Simulation summary

r2SCAN+SOC gives orthorhombic VNb₂ZrN₄ (100) [Imm2, No. 44] (4.5 Å film) (remark: doubtful: it includes the strain energy of another functional's geometry) a surface energy of 2.60 J/m².